DFT results

## free-standing HfO2 slab (parent phase: monoclinic P21/c, orientation: (100), cation layers: 6), with 2 NH3 taken up on each face per 27 Å² cell
r²SCAN+rVV10 results
remark: not checked against measurements; the lowest empty level may be a vacuum state; sensitive to the arrangement of H; the k-mesh can miss a band edge
EA (average of both surfaces): 0.45 eV
calculated VBM–CBM gap (counting any surface states): 4.05 eV